Simulation summary

With r²SCAN, we obtain for the point defect Ru_Al in ordered AlSb0.125As0.875 [F-43m, #216] (ordered-alloy host, Wyckoff position 16e, coordinated by 3 As and 1 Sb (mean bond length 2.49 Å)) (remark: this charge state isn't settled) a Bader charge of the Ru atom (defect charge -1) of 0.00 e.
Calculations on the point defect Ru_Ga in luzonite-type Ga0.75Al0.25As (chemically ordered alloy) with r²SCAN yield a Bader charge of the Ru atom (defect charge +1) of 0.15 e, a Bader charge of the Ru atom (defect charge 0) of 0.14 e and a Bader charge of the Ru atom (defect charge -2) of 0.05 e.
Calculations on the point defect Ru_i in BiSbTe3 [P2/m, #10] (chemically ordered alloy) with r²SCAN+rVV10 yield a Bader charge of the Ru atom (defect charge +2) of 0.05 e, a Bader charge of the Ru atom (defect charge +1) of 0.01 e and a Bader charge of the Ru atom (defect charge -2) of -0.37 e.
Calculations on interstitial Ru in zinc-blende ZnS [F-43m] with r²SCAN yield a Bader charge of the Ru atom (defect charge +2) of 0.54 e, a Bader charge of the Ru atom (defect charge +1) of 0.35 e, a Bader charge of the Ru atom (defect charge 0) of 0.15 e, a Bader charge of the Ru atom (defect charge -1) of -0.12 e and a Bader charge of the Ru atom (defect charge -2) of -0.30 e.